| Crystal | Space group | Theory | Elastic Debye temperature [K] |
|---|---|---|---|
| Ta2VC3 | Immm | PBEsol | 648.6 |
| CdHg3S4 | No. 215 | Stillinger-Weber (force field) | 228.6 |
| Al5NbC6 | No. 12 | MACE-MPA-0 (machine-learned potential) | 601.0 |
| BaSrZrTiO6 | No. 216 | PBEsol | 581.2 |